Within DFT (PBEsol), trigonal Sn$_{6}$In$_{3}$CuAu$_{2}$ (P3m1) ((0001) plane strained biaxially by -0.8%) (remark: doubtful) is found to have a strain energy of 1.171 meV atom⁻¹.
trigonal Ti$_{2}$Ta$_{2}$VZrC$_{6}$ (P3m1) ((0001) plane strained biaxially by -3%) was studied in PET-OMAD-S (machine-learned potential), where its strain energy equals 32.50 meV atom⁻¹ and its ⟨σ$_{∥}$⟩ (tension positive) equals -17.26 GPa.
Within GFN1-xTB (tight binding), trigonal ordered Ga$_{0.75}$Al$_{0.25}$P (P3m1) (uniaxially strained by -1% along [0001]) is found to have a strain energy of 0.938 meV atom⁻¹ and a uniaxial stress σ (positive in tension) of -1.352 GPa.
trigonal Ge$_{2}$SbGaTe$_{5}$ (P3m1) ((0001) plane strained biaxially by +2%) was studied in rev-vdW-DF2, where its strain energy equals 3.977 meV atom⁻¹ and its ⟨σ$_{∥}$⟩ (tension positive) equals 1.206 GPa.
Within PET-OMat-S (machine-learned potential), NaSb (P21/c) (+3% uniaxial strain along [100]) is found to have a strain energy of 1.077 meV atom⁻¹ and a uniaxial stress σ (positive in tension) of 0.382 GPa.
monoclinic ordered Al$_{0.125}$In$_{0.125}$Ga$_{0.75}$P$_{0.25}$As$_{0.75}$ (Cm) (+2.25% shear, axes [100] and [010]) was studied in DFT-LDA, where its strain energy equals 1.653 meV atom⁻¹ and its τ$_{shear}$ equals 1.062 GPa.
Within DFT (PBEsol), sphene (TiCaSiO$_{5}$) (C2/c) ((100) plane strained biaxially by +3%) is found to have a strain energy of 19.86 meV atom⁻¹ and a ⟨σ$_{∥}$⟩ (tension positive) of 8.977 GPa.
orthorhombic CoFe$_{4}$ (Fmmm) (uniaxially strained by -1% along [010]) was studied in MACE-MPA-0 (machine-learned potential), where its strain energy equals 1.015 meV atom⁻¹ and its uniaxial stress σ (positive in tension) equals -2.760 GPa.
Within PET-OMat-S (machine-learned potential), monoclinic WMn$_{3}$P$_{2}$As$_{2}$ (Pm) (+3.6% (001) biaxial strain, out-of-plane dimension fixed) is found to have a strain energy of 28.57 meV atom⁻¹ and a ⟨σ$_{∥}$⟩ (tension positive) of 8.061 GPa.
Within rigid-ion Morse (force field), GeTiO4 (P-421m) (-0.8% biaxial strain in the (001) plane) is found to have a strain energy of 1.851 meV atom⁻¹ and a ⟨σ$_{∥}$⟩ (tension positive) of -3.809 GPa.
Within GFN1-xTB (tight binding), trigonal ordered Si$_{0.5}$Ge$_{0.25}$Sn$_{0.25}$ (P3m1) (uniaxially strained by +1.6% along [11$\bar{2}$0]) is found to have a strain energy of 1.355 meV atom⁻¹ and a uniaxial stress σ (positive in tension) of 1.115 GPa.
Within PET-OMat-S (machine-learned potential), cobalt blue (Al$_{2}$CoO$_{4}$) (-3.6% strain along the [110] axis, no transverse cell relaxation) is found to have a strain energy of 13.65 meV atom⁻¹ and a uniaxial stress σ (positive in tension) of -13.08 GPa.
Within SevenNet-l3i5+D3(BJ) (machine-learned potential), hexagonal YCs$_{2}$AsSe (P$\bar{6}$m2) ((0001) plane strained biaxially by -1%) is found to have a strain energy of 2.107 meV atom⁻¹ and a ⟨σ$_{∥}$⟩ (tension positive) of -0.782 GPa.
rhombohedral SnSi$_{6}$C$_{7}$ (R3m) (+2.4% strain along the [0001] axis, no transverse cell relaxation) was studied in PET-MAD-S 1.6+D3(BJ) (machine-learned potential), where its strain energy equals 9.326 meV atom⁻¹ and its uniaxial stress σ (positive in tension) equals 11.10 GPa.
Within rSCAN, trigonal CdGeN$_{2}$ (P3m1) ((10$\bar{1}$0) plane strained biaxially by +3%) (remark: doubtful: it includes the strain energy of another functional's geometry) is found to have a strain energy of 17.21 meV atom⁻¹.
orthorhombic CdCa$_{3}$O$_{4}$ (Cmmm) (uniaxially strained by -1% along [100]) was studied in PET-OMAD-S (machine-learned potential), where its strain energy equals 0.670 meV atom⁻¹ and its uniaxial stress σ (positive in tension) equals -1.621 GPa.